compound & space group & system & method & result & experimental value \\
\hline
CoO2H & R-3m & - & r2SCAN+U & mass density 5.03 g/cm3 & density 4.6 g/cm³ \\
MgBeGeSe4 & I-4 & temperature: 300, carriers: holes, doping: 19 & strained cells' stresses (r2SCAN+rVV10) & longitudinal modulus M passed to AMSET 78 GPa & - \\
Cu2MoTe4 & I-42m, no. 121 & - & HSE & calculated direct band gap 0.99 eV & - \\
antiperovskite Fe3SnN & - & - & r²SCAN & ΔEf 0.08 eV per atom & - \\
KSnP & P3m1, no. 156 & - & r²SCAN & high-frequency dielectric constant ε∞ (r2SCAN) 7.85 & - \\
stannite-type Ag2ZnSnS4 & - & - & r2SCAN+rVV10 & ΔEf -0.47 eV per atom & - \\
K2AuScI6 & P4/mmm, no. 123 & - & a fit to the RPA's screening (on r2SCAN's bands) & range-separation parameter μ 1.10 Å⁻¹ & - \\
anatase-type SnO2 & - & - & r²SCAN & mass density 6.13 g/cm3; energy relative to competing phases 86 meV atom⁻¹; cohesion energy 4.76 eV per atom & SnO2 (cassiterite, P42/mnm): density 7 g/cm³ (synthetic); SnO2 (tetragonal, P42/mnm): cohesive energy 4.77 eV per atom (atomization enthalpy at 298 K, thermochemical cycle) \\